DFT results

With ωB97M-V//ωB97X-D3(BJ), we obtain for gaseous MoEtCl (name: chloro(ethyl)molybdenum) a Mo 4d weight in the excess-electron MO of the rearranged anion of 47 %, a Mo 5s weight in the excess-electron MO of the rearranged anion of 42 %, a C 2p weight in the excess-electron MO of the rearranged anion of 7 % and a square root of the mean-square radius of the rearranged anion's excess-electron orbital of 1.8 angstrom.